## calcium magnesium copper sulfide CaMgCuS3 (P-62m)
DFT-PBE results
total-energy difference E − E(ordered P-6): 6.927 meV per atom

## tungsten niobium aluminum nitride WNbAlN3 (P-62m)
r²SCAN+rVV10 results
remark: doubtful: it includes the strain energy of another functional's geometry
total-energy difference E − E(ordered P-6): -11.50 meV per atom

## Pd6Si2Ge (P-62m)
SevenNet-0 (machine-learned potential) results
remark: doubtful: it relaxed to a cell whose proportions differ from the given one's by over 8%
total-energy difference E − E(ordered P-6): 26.18 meV per atom

## Ti3Co3SiGe2 (P-62m), P-62m site ordering, fraction of unlike pairs = 67%
MACE-MPA-0 (machine-learned potential) results
total-energy difference E − E(ordered P-6): -11.83 meV per atom

## niobium vanadium nitride NbVN2 (P-62m)
DFT (LDA) results
remark: doubtful: it includes the strain energy of another functional's geometry
total-energy difference E − E(ordered P-6): -10.12 meV per atom

## tantalum niobium titanium nitride TaNbTiN3 (P-62m)
rSCAN results
remark: doubtful: it includes the strain energy of another functional's geometry
total-energy difference E − E(ordered P-6): -3.903 meV per atom